A neutral Ni vacancy (next to 6 Al, 2 Cu and 4 Ni) in Ni3CuAl2 [Cmmm] (36-atom cell, from the pure elements) was studied in DFT-HSE06 (remark: doubtful: it includes the strain energy of another functional's geometry), where its E_f equals 1.47 eV.

Within r2SCAN+SOC, a neutral zinc-on-copper antisite defect (ZnCu) in Ru2CuZn9 [P4/mmm, tetragonal] (48-atom simulation cell, with respect to the elemental phases) (remark: doubtful: it includes the strain energy of another functional's geometry) is found to have an E_f of 0.21 eV.

Neutral lithium at an interstitial site (Li_i) in GeSi4C5 [C2, monoclinic] (40-atom simulation cell, with respect to the elemental phases) was studied in DFT-PBEsol, where its E_f equals 1.83 eV.

Within r2SCAN+rVV10, a neutral lithium-on-osmium antisite defect (LiOs) in LiOsCl6 [C2/m, monoclinic] (32-atom simulation cell, with respect to the elemental phases) (remark: doubtful) is found to have an E_f of 2.42 eV.

A neutral platinum-on-tellurium antisite defect (PtTe) (site 1 of 2) in Pt5Se6Te4 [P-1, triclinic] (30-atom simulation cell, with respect to the elemental phases) was studied in r2SCAN+SOC (remark: doubtful: it includes the strain energy of another functional's geometry), where its E_f equals 1.22 eV.

A neutral selenium-on-sulfur antisite defect (SeS) (site 1 of 2) in Pb6S2Se3Te [P3m1, trigonal] (36-atom simulation cell, with respect to the elemental phases) was studied in DFT-HSE06 (remark: doubtful: it includes the strain energy of another functional's geometry), where its E_f equals -0.09 eV.

Within DFT-r2SCAN, a neutral zinc monovacancy (VZn) (site 6 of 6) in Zn6S2SeTe3 [Cm, monoclinic] (36-atom simulation cell, with respect to the elemental phases) is found to have an E_f of 2.48 eV.

Within DFT-r2SCAN, neutral hydrogen at an interstitial site (H_i) in Al4GeSiO10 [Amm2, orthorhombic] (48-atom simulation cell, with respect to the elemental phases) is found to have an E_f of 2.82 eV.